Ga$_2$SSe$_2$ (Cm), (010) face, slab thickness = 11.3 Å
functional: optPBE-vdW
E$_{vac}$ − E$_{VBM}$: 6.11 eV

(100)-oriented CsRbSb2S4 surface (C2), 15.8 Å film
functional: vdW-DF-C09
E$_{vac}$ − E$_{VBM}$: 4.11 eV

SrYAuSe3, (010) film, about 8 Å thick (on the ordered crystal's own axes)
functional: PBEsol
E$_{vac}$ − E$_{VBM}$: 5.58 eV

barium oxide (BaO), (10-10)-oriented film, thickness ≈ 8 Å, Ca substituted for the outermost Ba
functional: r²SCAN
E$_{vac}$ − E$_{VBM}$: 3.81 eV

Hf$_3$Zr$_2$S$_4$Se$_6$ (Cm), two-dimensional crystal, 2 monolayers
functional: r2SCAN+D3(BJ)+SOC
E$_{vac}$ − E$_{VBM}$: 5.97 eV

Rb$_2$CdO$_2$ (Pbcn), (001) face, slab thickness = 9.4 Å
functional: HSE06
E$_{vac}$ − E$_{VBM}$: 3.93 eV

In$_3$Al$_2$AsSb$_4$ (C2), (100) face, slab thickness = 5.0 Å
functional: HISS
E$_{vac}$ − E$_{VBM}$: 5.13 eV

TiS (I41md), (110) surface, 11.3 Å film
functional: HISS
E$_{vac}$ − E$_{VBM}$: 3.37 eV

Hg2SeTe (Pmn21), (100) surface, 4.5 Å film
functional: LDA
E$_{vac}$ − E$_{VBM}$: 5.42 eV

K2Na2HgAs2 (R-3m), (11-20) surface, 13.3 Å film
functional: r²SCAN
E$_{vac}$ − E$_{VBM}$: 3.25 eV

RbHgF2Br (P21/m), (110) surface, 7.8 Å film
functional: LDA
E$_{vac}$ − E$_{VBM}$: 6.63 eV

Bi$_2$SeO$_6$ (Ccce), (110) face, slab thickness = 8.0 Å
functional: SCAN+rVV10
E$_{vac}$ − E$_{VBM}$: 6.97 eV

MgSnCoF$_6$ (P312), (11-20) face, slab thickness = 8.0 Å
functional: HSE06
E$_{vac}$ − E$_{VBM}$: 7.10 eV

LiMgCl$_2$Br (P2$_1$/m), (010) face, slab thickness = 9.4 Å
functional: r²SCAN
E$_{vac}$ − E$_{VBM}$: 7.28 eV

CsKAgSb (Ama2), (110) face, slab thickness = 5.1 Å
functional: r2SCAN+D3(BJ)
E$_{vac}$ − E$_{VBM}$: 2.22 eV

B$_2$S$_2$O$_9$ (C2), two-dimensional crystal, 2 monolayers
functional: rVV10
E$_{vac}$ − E$_{VBM}$: 9.52 eV

BaCaZnBi$_2$ (Cmc2$_1$), (100) face, slab thickness = 4.8 Å
functional: vdW-DF3-opt1
E$_{vac}$ − E$_{VBM}$: 3.47 eV

CdInAsS (R3m), (11-20) face, slab thickness = 6.3 Å
functional: r2SCAN+SOC
E$_{vac}$ − E$_{VBM}$: 5.58 eV

MgZn$_3$S$_3$Se (P3m1), (11-20) face, slab thickness = 3.9 Å
functional: r²SCAN
E$_{vac}$ − E$_{VBM}$: 6.49 eV

Cs$_2$Te$_3$ (Immm), (100) face, slab thickness = 8.8 Å
functional: HSE06
E$_{vac}$ − E$_{VBM}$: 3.77 eV

AgCuF$_6$ (R-3), (11-20) face, slab thickness = 7.9 Å
functional: PBEsol
E$_{vac}$ − E$_{VBM}$: 8.95 eV

In$_2$Ga$_3$AsSb$_4$ (R3m), (11-20) face, slab thickness = 8.8 Å
functional: HSE06
E$_{vac}$ − E$_{VBM}$: 4.98 eV

SnSSe (C2/m), sheet, 2 layers
functional: r2SCAN+D3(BJ)-ATM
E$_{vac}$ − E$_{VBM}$: 6.45 eV

ZrTeS$_4$ (C2/m), two-dimensional crystal, 2 monolayers
functional: MS-B86bl
E$_{vac}$ − E$_{VBM}$: 5.85 eV

BaMgS$_2$ (Pnma), (100) face, slab thickness = 14.3 Å
functional: PBEsol
E$_{vac}$ − E$_{VBM}$: 5.03 eV

Mg2Cd3S5 (R-3m), (11-20) surface, 3.8 Å film
functional: r2SCAN+D4
E$_{vac}$ − E$_{VBM}$: 5.73 eV

AlSb (P42/mnm), (100) surface, 18.7 Å film
functional: BLYP
E$_{vac}$ − E$_{VBM}$: 4.84 eV
observed: AlSb (phase not stated): ionisation energy = 5.22 eV (photothreshold)

HgZnTe$_2$ (Pna2$_1$), (100) face, slab thickness = 11.5 Å
functional: HISS
E$_{vac}$ − E$_{VBM}$: 5.76 eV

Mo$_5$Se$_8$Te$_2$, two-dimensional crystal
functional: r2SCAN+rVV10
E$_{vac}$ − E$_{VBM}$: 5.38 eV

MgZnS$_2$ (P3m1), (11-20) face, slab thickness = 7.8 Å
functional: HSE06
E$_{vac}$ − E$_{VBM}$: 7.02 eV

GdVO4 (I41/a), (001) surface, 8.5 Å film
functional: r²SCAN
E$_{vac}$ − E$_{VBM}$: 7.44 eV

Ca$_2$LuSbO$_6$ (R-3), (11-20) face, slab thickness = 11.4 Å
functional: optPBE-vdW
E$_{vac}$ − E$_{VBM}$: 5.95 eV